bimolecular surface reaction of WF₆ and BH₂ adsorbates to WF₅ and BH₂F adsorbates on the (110) face of tungsten / harmonic transition-state theory on r2SCAN+rVV10//rev-vdW-DF2 (remark: the same calculation in rev-vdW-DF2 missed its lab check on barriers; the path may rise further; only an estimate, as no saddle converged; further bonds break past the saddle) / base-10 logarithm of the per-site reverse rate constant in s⁻¹ at 300 °C and unit coverages: -6.1
MoOBr₂* → MoOBr* + Br* on the Si-terminated (10-11) surface of hexagonal MoSi₂ / harmonic transition-state theory on r2SCAN+rVV10//rev-vdW-DF2 (remark: the same calculation in rev-vdW-DF2 missed its lab check on barriers; the surface itself rearranges) / base-10 logarithm of the per-site reverse rate constant in s⁻¹ at 300 °C and unit coverages: 6.0
reaction Ru(C2H5)Cp(CO)* → RuCp(CO)* + C2H5* on Ru(10-11) / harmonic transition-state theory on rev-vdW-DF2 (remark: this method missed its lab check on barriers; the barrier may be far too high, as the path may not begin at the reactant's lowest pose; the path may not begin at the reactant's pose) / base-10 logarithm of the per-site reverse rate constant in s⁻¹ at 300 °C and unit coverages: 0.7
reaction H₂* + F* → HF* + H* on Al-terminated RuAl(100) / harmonic transition-state theory on rev-vdW-DF2 (remark: this method missed its lab check on barriers; a lower minimum than the products' lies just after the saddle) / base-10 logarithm of the per-site reverse rate constant in s⁻¹ at 300 °C and unit coverages: 13.1